- (001) TlAt surface (Fm-3m), slab thickness = 14.0 Å: HISS calculated Eg (direct) 2.736 eV
- (110) Hf3ZrPd2 surface (P4mm), slab thickness = 6.9 Å: PET-OMAD-S (machine-learned potential) E_surf 1.82 J m-2
- (100) MnPd2Ga surface (I4/mmm), slab thickness = 7.9 Å: vdW-DF2 WF 4.73 eV
- Ru3Rh5 (Pmm2): MACE-MPA-0 (machine-learned potential) B0 300 GPa
- pyrite IrO2, substitutional H on the O site, with 6.25% hydrogen: vdW-DF2 DOS within ~0.4 eV of EF 0.596 states/eV per atom
- B11 TiAg (P4/nmm), substitutional Sc on the Ti site, 1/16 substitution: DFT-HSE06 (remark: doubtful: it includes the strain energy of another functional's geometry) substitution energy E_sub 0.09 eV
- K2Sn4Se5S3 (P1): DFT-PBEsol electron band mass 0.62 mₑ
- Ta4Nb2C3 (P31m), neutral vacancy on the Nb sublattice, periodic cell with 27 atoms: DFT-r2SCAN mean outward relaxation of the nearest neighbours around the defect 0.083 Å, displacement d_max of the most displaced host atom 0.083 Å
- 1T-TiTe2: r²SCAN+D3(BJ) formation energy -0.83 eV/atom; vs measured: formation enthalpy = -50.9 kcal/mol
- TaMo4S10 (Cm): HSE06+D3(BJ) (remark: doubtful: it includes the strain energy of another functional's geometry) formation energy -1.10 eV/atom
- CaMn2Bi2 (P2_1/m): DFT-PBEsol (remark: not the ground state) V/N 23.5 Å³/atom
- HfTiMoSi6 (P2), substitutional Ta on the Ti site, 1/4 substitution: optPBE-vdW DOS within ~0.4 eV of EF 0.288 states/eV per atom